Computed values

DFT (PBEsol) predicts that Sc2OSeTe (space group P1) has a density of 5.347 g/cm^3, a mean nearest-neighbour distance of 2.421 Å, a cell length a of 6.325 Å, a unit-cell edge length b of 6.326 Å and a cell parameter along the c axis of 8.611 Å. DFT (PBEsol) gives Ti2W (space group #65) a density of 9.748 g/cm^3, a mean nearest-neighbour distance of 2.709 Å, a cell length a of 3.155 Å, a unit-cell edge length b of 13.53 Å, a cell parameter along the c axis of 4.462 Å and a ⟨d_NN⟩ (Ti site, 14-fold coordination) of 2.928 Å. DFT (PBE) predicts that FePd2 (space group #164) has a density of 10.28 g/cm^3, a mean nearest-neighbour distance of 2.634 Å, a cell length a of 2.761 Å, a cell parameter along the c axis of 6.577 Å and a ⟨d_NN⟩ (Pd site, 12-fold coordination) of 2.756 Å. DFT (PBEsol) gives Hf2VN3 (space group #11) (spins alternating (010) planes) a density of 11.88 g/cm^3 and a mean nearest-neighbour distance of 2.146 Å. DFT (PBE) gives Ga2Al2N3As (space group #8) a density of 4.609 g/cm^3, a mean nearest-neighbour distance of 1.994 Å, a cell length a of 12.66 Å, a unit-cell edge length b of 3.343 Å, a cell parameter along the c axis of 5.981 Å and an interaxial angle β in the conventional cell of 117.9 °. DFT (PBE) gives WZrSi2O8 (space group #6) a density of 6.321 g/cm^3, a mean nearest-neighbour distance of 1.863 Å, a cell length a of 4.592 Å, a unit-cell edge length b of 2.806 Å, a cell parameter along the c axis of 9.365 Å and an interaxial angle β in the conventional cell of 90.39 °. DFT (PBEsol) gives Zr3GeO8 (space group #215) a density of 6.143 g/cm^3, a mean nearest-neighbour distance of 1.959 Å, a cell length a of 5.043 Å and a ⟨d_NN⟩ (Zr site, 6-fold coordination) of 2.167 Å. DFT (PBEsol) gives InN (space group #216) (-1.6% biaxial strain in the (001) plane) a density of 7.009 g/cm^3, a mean nearest-neighbour distance of 2.149 Å, a shortest N–neighbor distance in the first coordination shell of 2.149 Å, a longest N bond length in the first coordination shell of 2.149 Å and a lattice strain perpendicular to the (001) planes of 2.117 %. Measurements on unstrained InN (cubic, F-43m) find a density of 6.97 g/cm³ (X-ray). DFT (PBEsol) predicts that TiO2 (space group #137) has a density of 4.574 g/cm^3, a mean nearest-neighbour distance of 1.886 Å, a cell length a of 3.361 Å, a cell parameter along the c axis of 5.132 Å and a min. NN distance for Ti of 1.886 Å. As measured, TiO2 (tetragonal 4/mmm) has a density of 4250 kg/m³ (single crystal). DFT (r2SCAN) gives AlLa (space group Pm-3m) a density of 4.974 g/cm^3, a mean nearest-neighbour distance of 3.301 Å, a cell length a of 3.812 Å and a ⟨d_NN⟩ (Al site, 8-fold coordination) of 3.301 Å. Experimentally, AlLa (Cmcm) has a density of 5.145 g/cm³ (X-ray density). DFT (r2SCAN) predicts that HfTi2WO8 (space group Imm2) has a density of 7.227 g/cm^3, a mean nearest-neighbour distance of 1.980 Å, a cell length a of 6.589 Å, a unit-cell edge length b of 6.676 Å, a cell parameter along the c axis of 6.122 Å and a ⟨d_NN⟩ (W site, 6-fold coordination) of 2.003 Å. DFT (PBEsol) gives La2TiBiO6 (space group #123) a density of 7.195 g/cm^3, a mean nearest-neighbour distance of 2.159 Å, a cell length a of 4.209 Å, a cell parameter along the c axis of 8.214 Å and a ⟨d_NN⟩ (Bi site, 6-fold coordination) of 2.155 Å.